{"formula": "C-type yttria", "case": "yttrium-site germanium next to the oxygen self-interstitial, charge +2, spin 1/2, on the Y site with 6 O at a mean 2.28 Å, about C1 symmetry, nucleus: Y with 6 O at 2.20 to 2.46 Å, 2.35 Å from the atom with the most spin", "xc": "HSE06", "remark": "the isotropic part lacks core polarization", "⁸⁹Y Fermi contact coupling a_iso [MHz]": 4.99, "A_dip(⁸⁹Y) (A∥ = A_iso + 2A_dip) [MHz]": 0.20}